Formula, System, Method, Remark, "Ea(molecular desorption, 400 °C) in the Arrhenius rate law [eV]", "lg(k_des/s⁻¹), molecular desorption, T = 250 °C", "lg(k_des/s⁻¹), molecular desorption, T = 400 °C", "lg(k_des/s⁻¹), molecular desorption, T = 550 °C"
bare Ru(0001), "TiI4 adsorbed on a full inhibitor layer of butanethiol (bound by BuSH → C4H9S* + ½ H2; 5.7 per nm²), less one molecule per cell,, 1.57 nm² cell", transition-state theory on rev-vdW-DF2//r²SCAN+rVV10, "not checked against measurements; the adsorbed precursor is ionized, so this holds only at about one per cell; with estimated vibrations", 0.73, 10.3, 11.9, 12.9